[HSE06] CuSiPS [R3m]: strong-absorption edge at α = 10 × 10⁴ cm⁻¹ = 2.974 eV, reflectance R at λ = 589 nm = 26.68 %, real refractive index (589 nm) = 3.131, imaginary part of the refractive index at 589 nm = 0.132, real refractive index (193 nm) = 2.094, imaginary part of the refractive index at 193 nm = 2.101
[PBEsol] cubic zinc oxide [#216], +1.12% [110]/[001] shear strain: strong-absorption edge at α = 10 × 10⁴ cm⁻¹ = 2.230 eV, reflectance R at λ = 589 nm = 14.43 %, real refractive index (589 nm) = 2.106, imaginary part of the refractive index at 589 nm = 0.445, real refractive index (193 nm) = 2.052, imaginary part of the refractive index at 193 nm = 0.611 [experiment: unstrained ZnO (P63mc): refractive index 2.029 (at 589 nm)]
[HSE12] monoclinic BaGeAs2O8 [#12], (001)-plane biaxial strain: -0.8%: strong-absorption edge at α = 10 × 10⁴ cm⁻¹ = 6.925 eV, reflectance R at λ = 589 nm = 7.070 %, real refractive index (589 nm) = 1.724, imaginary part of the refractive index at 589 nm = 0.000, real refractive index (193 nm) = 2.002, imaginary part of the refractive index at 193 nm = 0.054
[r2SCAN] tetragonal YNbO4 [I41/a], +2% biaxial strain in the (001) plane: strong-absorption edge at α = 10 × 10⁴ cm⁻¹ = 4.638 eV, reflectance R at λ = 589 nm = 14.45 %, real refractive index (589 nm) = 2.226, imaginary part of the refractive index at 589 nm = 0.000, real refractive index (193 nm) = 2.503, imaginary part of the refractive index at 193 nm = 0.831